| crystal | case | theory | remark | result |
|---|---|---|---|---|
| Si(111), with one H on each top Si atom | ordered monolayer of the alkene C14H12 (Si-H* + R-CH=CH2 → Si-CH2CH2R*, R = biphenyl-4-yl), 5.21 molecules per nm², 2 per cell | rev-vdW-DF2 | - | mean number of bonds to the surface 1 per molecule; mean bond length from the molecule's C to the surface's Si 1.92 Å |
| amorphous Ga-Zn mixed oxide with a molar Ga-to-Zn ratio of 1:5 | O atom (bonded to 1 Ga and 3 Zn at 1.90 to 2.02 Å), quenched, defect-free, sample ID 2 | HSE06 on r2SCAN geometries | such values missed their lab check; a learned potential made the glass | quadrupole coupling C_Q of ¹⁷O 1.40 MHz |